Simulation summary

(CH₃)₃CNH₂* → CH₃C(CH₂)(CH₃)NH₂* + H* on Mo(110) precovered with 10.7 CO/nm², lateral cell area: 1.12 nm² by harmonic transition-state theory on optB88-vdW//rev-vdW-DF2 (remark: the same calculation in rev-vdW-DF2 missed its lab check on clean surfaces' barriers; may be too fast, as any rise to the separated fragments isn't counted) -> log10(k_f/s⁻¹) at 200 °C 0.0, log10(k_f/s⁻¹) at 300 °C 1.6, log10(k_f/s⁻¹) at 400 °C 2.8
C₂H₅(ads) → CH₃(ads) + CH₂(ads) on η2-phase CuAl(001), Al/Cu-terminated, Miller indices referred to axes b < c < a by optB88-vdW//rev-vdW-DF2 (remark: the same calculation in rev-vdW-DF2 missed its lab check) -> transition-state energy relative to the adsorbed reactant 2.36 eV
Mg5 cluster on Ta(110), adsorption only, no surface reaction by r2SCAN+rVV10 (remark: this method missed its lab check) -> E_upright/heaped − E_flat 1.09 eV
fluorinated bixbyite In₂O₃(111), F areal density 3.4 × 10¹⁴ cm⁻², reaction In(en)* + 3 F* → In vacancy + InF3(en)(g) (en = ethylenediamine) at a top In atom (originally bonded to 3 O and 3 F), A = 1.78 nm² per surface cell by RPBE//r2SCAN+rVV10 (remark: not checked against measurements) -> energy required for desorption of the etch product 2.48 eV